Compound; Symmetry; Method; Result
hexagonal ScRu6Ge6; P6/mmm; r2SCAN; "Ru quadrupolar coupling constant CQ (absolute value) 51.1 MHz; frequency of the uppermost Ru NQR line 13.7 MHz"
trigonal BaZrNb2O8; P-3m1; r2SCAN; "Zr quadrupolar coupling constant CQ (absolute value) 30.7 MHz; frequency of the uppermost Zr NQR line 9.22 MHz; principal component of the electric field gradient at the niobium site 3.96 ×10²¹ V/m²; niobium electric field gradient (EFG) asymmetry parameter 0.00; Nb quadrupolar coupling constant CQ (absolute value) 30.7 MHz; frequency of the uppermost Nb NQR line 5.11 MHz"
orthorhombic Rb2LiGeBr5; Cmc21; r2SCAN+rVV10; "Ge quadrupolar coupling constant CQ (absolute value) 26.0 MHz; frequency of the uppermost Ge NQR line 4.32 MHz"
monoclinic C8H20Br2N2; P21/c; r2SCAN+rVV10; "Br quadrupolar coupling constant CQ (absolute value) 11.0 MHz; frequency of the uppermost Br NQR line 5.72 MHz"